r2SCAN + Kubo-Greenwood on PBEsol geometries run on non-crystalline Ti45Si30N25, melt-quenched, frozen ions (remark: this method missed its lab check on glasses; quenched so fast that a real film may be bonded otherwise; a learned potential made the glass) finished: electrical resistivity in the T → 0 limit = 222 μΩ cm
rev-vdW-DF2 run on Pd_5 on clean Si(100)-p(2×2) with buckled dimers, best structure from the search, no reaction with the substrate (remark: the same calculation in r2SCAN+rVV10 missed its lab check; an atom lies within the surface; includes the cost of raising sunken adatoms to the surface; the intact adatom is only metastable; rests on an intact structure that is metastable against reacting with the surface; the flat form isn't level) finished: binding energy per atom relative to isolated adatoms (positive = bound) = 0.24 eV, energy required to detach a single atom from the cluster onto the bare surface as an isolated adatom = 0.38 eV
PBEsol on HSE06 geometries run on zircon (ZrSiO4), P_Si, charge 0, spin 1/2, about Cs symmetry, nucleus: P with 4 O at 1.52 to 1.55 Å, part of the defect, 3.69 Å from the atom with the most spin (remark: this charge is never the stable one; not a gapped ground state in this method) finished: integrated spin magnetization in the atom's Voronoi volume = 0.012 electrons
CCSD(T)//ωB97X-D3(BJ) run on gaseous CoCl(CO)3, name: tricarbonylchlorocobalt (remark: not checked against measurements; spin-contaminated) finished: vertical photodetachment energy of the anion = 2.56 eV
ωB97X-D3(BJ) run on homogeneous gas-phase protolytic reaction between BCl3 and PH3 producing BCl2PH2 and HCl finished: length of the reacting B–Cl bond in the first reactant = 1.74 angstrom, Mayer bond index for the B-Cl bond that reacts in the first reactant = 1.33, q(B) (Hirshfeld, reactant 1) = 0.16 e, bond distance d(H–P) (reactant 2, reacting bond) = 1.42 angstrom, Mayer bond order of the reacting H-P bond in the second reactant = 0.98
LDA on PBEsol geometries run on Rh in Fm-3m, random substitution of rhodium by palladium, 25.0 defects per 100 lattice sites finished: DOS at E_F = 1.5 states/(eV atom)
GGA-PBEsol run on α-cristobalite SiO2(101) with a single-silanol density of 4.9 nm⁻², band of the bend of OH bonded to Si (mixed with the rock of CH3 bonded to C; the higher in wavenumber of 2 such; one mode per cell) at the reacting site after the step O-HfCl3* + tBuOH → O-HfCl2(OtBu)* + HCl (earlier: HfCl4 binds at O-H and loses Cl as HCl), cell area 1.6 nm² (remark: not checked against measurements; the product may have lower forms) finished: infrared band strength per cell for out-of-plane polarisation = 26 km/mol
binary-encounter-Bethe (BEB) theory on Hartree-Fock orbitals with an ωB97M-V threshold run on gaseous SeMe(OSiMe3), name: methyl(trimethylsiloxo)selenium (remark: not checked against measurements) finished: total ionization cross section at an incident electron energy of 70 eV = 19.8 Å², total ionization cross section at an incident electron energy of 100 eV = 19.2 Å², total ionization cross section at an incident electron energy of 200 eV = 15.0 Å², total ionization cross section at an incident electron energy of 500 eV = 8.73 Å², total ionization cross section at an incident electron energy of 1000 eV = 5.26 Å²
r2SCAN on HSE06 geometries run on Si2N2O in Cmc21, Al on Si's site next to B on Si's site, charge 0, spin 1, about C1 symmetry finished: combined contribution of all aluminum atoms to the net spin magnetisation = 0.00 electrons, combined contribution of all boron atoms to the net spin magnetisation = -0.03 electrons, combined contribution of all nitrogen atoms to the net spin magnetisation = 1.85 electrons, combined contribution of all oxygen atoms to the net spin magnetisation = 0.18 electrons, combined contribution of all silicon atoms to the net spin magnetisation = -0.01 electrons
r²SCAN run on amorphous Ga-Zn-O with Ga:Zn = 1:2, H atom (neighbours Zn at 1.64 Å (which has 2 O), Zn at 1.82 Å (3 O); nearest O at 2.62 and 2.69 Å) at an O vacancy holding one H (charge 0; as H on metal; the missing O was bonded to 4 Zn; nearest metals Zn at 1.5 Å, Zn at 1.6 Å, Zn at 1.8 Å, Zn at 2.4 Å and Zn at 3.5 Å) (remark: a learned potential made the glass; this form is never the stable one in HSE06) finished: local s spin magnetization inside the PAW sphere = 0.073 electrons
r2SCAN + transition-state theory with a kT/h prefactor run on regular C–O bond in the interfacial region of SiO2 on 4H-SiC(1-100), 0.4 Å into the amorphous SiO2 from interface 1, total charge 0, reaction: C-O + H2O → C-OH + H-O (remark: one path at one site in one model; may include a change elsewhere in the stack; the reactants have a lower arrangement; not checked against measurements) finished: log10 k_f (k_f in s⁻¹, ZPE-corrected) at 125 °C = -9.7, log10 k_f (k_f in s⁻¹, ZPE-corrected) at 400 °C = -0.3
B3LYP-D4/C-PCM with no outer waters run on aqueous [Ru(C4H3O6)(OH)(H2O)2], octahedral, triplet, ligand bound by 1 alcohol O and 2 carboxyl O, protonated at alcohol O; ligand, in any protonation state: L-tartrate finished: highest normal-mode frequency (harmonic) = 3792 1/cm